First-principles data

Formula & Symmetry & Method & Result \\
\hline
TlCaTiBr$_6$ & C2/c, monoclinic & r2SCAN+U+rVV10 & hole mass m$_h$ at 13 degrees from [10$\bar{1}$] 2.4 mₑ; hole mass m$_h$ at 21 degrees from [101] 7.6 mₑ; hole effective mass along b 10 mₑ \\
Li3Tl3VCl8 & R-3m & r2SCAN+U+rVV10 & hole eff. mass (ab plane) 13 mₑ; hole effective mass along the c axis 6.0 mₑ \\
CaTiSeO$_6$ & P$\bar{3}$1c, trigonal & r²SCAN & hole eff. mass (ab plane) 5.3 mₑ; hole effective mass along the c axis 7.8 mₑ \\
BiH4Cl & P21/m & r2SCAN+rVV10 & hole effective mass along b 0.17 mₑ; hole mass along the a-axis 0.66 mₑ; effective hole mass along the ab-plane normal 36 mₑ \\
CaAg$_2$P$_4$O$_{12}$ & P4/nbm, tetragonal & r²SCAN & hole eff. mass (ab plane) 4.3 mₑ; hole effective mass along the c axis 2.5 mₑ \\
CsCoZrSe$_3$ & P2$_1$/m, monoclinic & r2SCAN+rVV10 & hole effective mass along b 1.6 mₑ; hole effective mass at 16° from the a* axis 8.6 mₑ; valence-band hole effective mass at an angle of 16° to c 20 mₑ \\
ordered Rb$_{0.8}$K$_{0.2}$H & Immm, orthorhombic & r2SCAN+rVV10 & hole mass along the a-axis 1.1 mₑ; hole effective mass along b 1.3 mₑ; hole effective mass along the c axis 2.0 mₑ \\
ThCu$_2$P$_2$ & P$\bar{3}$m1, trigonal & r²SCAN & hole eff. mass (ab plane) 0.32 mₑ; hole effective mass along the c axis 0.76 mₑ \\
ordered Rb$_{1.5}$Na$_{0.5}$HgH$_4$ & P$\bar{3}$m1, trigonal & r²SCAN & hole eff. mass (ab plane) 2.8 mₑ; hole effective mass along the c axis 1.0 mₑ \\
Ca$_4$Bi$_2$O$_9$ & P2$_1$/c, monoclinic & r²SCAN & hole mass along the a-axis 2.8 mₑ; hole effective mass along b 5.5 mₑ \\
Rb$_3$AcU$_2$Te$_6$ & C2/m, monoclinic & r2SCAN+rVV10 & hole mass along the a-axis 6.2 mₑ; hole effective mass along b 6.4 mₑ \\
RhVO$_4$ & Cmcm, orthorhombic & r²SCAN & hole mass along the a-axis 0.94 mₑ; hole effective mass along the c axis 2.1 mₑ; hole effective mass along b 6.2 mₑ \\
K6SnBr8 & R-3 & r2SCAN+rVV10 & hole eff. mass (ab plane) 16 mₑ; hole effective mass along the c axis 18 mₑ \\
C$_7$H$_4$BrN & P2$_1$/c, monoclinic & r2SCAN+rVV10 & valence-band hole effective mass at an angle of 8° to a 9.5 mₑ; valence-band hole effective mass at an angle of 8° to the reciprocal axis c* 19 mₑ; hole effective mass along b 28 mₑ \\
SnO & Pmn2$_1$, orthorhombic & r2SCAN+rVV10 & hole effective mass along b 0.46 mₑ; hole effective mass along the c axis 0.69 mₑ; hole mass along the a-axis 7.9 mₑ \\
Na$_3$Mg$_2$FeO$_6$ & C2/m, monoclinic & r2SCAN+U & hole mass along the a-axis 2.3 mₑ; hole effective mass along b 2.3 mₑ; effective hole mass along the ab-plane normal 9.9 mₑ \\